Within r2SCAN, CaPtAuGe<sub>2</sub> in P4/nmm is found to have a plasma frequency ω<sub>p</sub> of 5.29 eV, a root mean square (RMS) electron velocity on the Fermi surface of 7.30 ×10⁵ m/s, a ρ<sub>0λ</sub> product of 13.5 ×10⁻¹⁶ Ω m², an ω<sub>p</sub>,min of 4.41 eV, a maximum plasma frequency of 5.68 eV and a product of bulk resistivity and mean free path (ρ<sub>0λ</sub>) along the optimal axis of 11.8 ×10⁻¹⁶ Ω m². Within r2SCAN shifted to the HSE06 gap, K<sub>3</sub>Cu<sub>3</sub>Th<sub>2</sub>S<sub>7</sub> in Cmcm is found to have a long-wavelength index of refraction of 2.31, an ε<sub>inf</sub> of 5.35, a 589 nm refractive index of 2.45, an optical birefringence (λ → ∞) of 0.211, an optical anisotropy Δn (589 nm) of 0.273 and a threshold energy for direct absorption of 1 per micrometer of 2.89 eV. Within r2SCAN+rVV10, Tl2SnI4 in Cmmm is found to have an energy above the ground-state hull of 50 meV/atom, a cohesive energy per atom of 2.60 eV/atom, a D<sub>calc</sub> of 5.34 g/cm3 and an energy of formation including the spin-orbit interaction of -0.541 eV/atom. Within r2SCAN, Bi2Mo3O10(TeO3)2 in C2/c is found to have an EFG V<sub>zz</sub> (Bi) of 33.6 ×10²¹ V/m², an electric field gradient asymmetry η at the bismuth nucleus of 0.75, an absolute value of the nuclear quadrupole coupling constant of bismuth of 343 MHz, a highest NQR transition frequency for Bi of 54.4 MHz, an EFG V<sub>zz</sub> (Te) of -52.8 ×10²¹ V/m² and an electric field gradient asymmetry η at the tellurium nucleus of 0.52. CaAsP in C2 was studied in r2SCAN, where its ⟨V<sub>Bader</sub>⟩(Ca) equals 14.5 Å3, its ⟨V<sub>Bader</sub>⟩(As) equals 27.7 Å3 and its ⟨V<sub>Bader</sub>⟩(P) equals 26.5 Å3. GeTe<sub>2</sub> (germanium ditelluride) in C2/c was studied in r2SCAN+rVV10 (remark: elastically unstable), where its D<sub>calc</sub> equals 5.19 g/cm3. CrMnAs2 in Pnnm was studied in r2SCAN, where its μ_Cr equals 3.03 μ_B, its μ_Mn equals 3.74 μ_B and its μ_As equals -0.19 μ_B. Rb<sub>4</sub>Np<sub>3</sub>PuS<sub>8</sub> in R-3m was studied in r2SCAN+rVV10, where its electron effective mass equals 8.90 m0.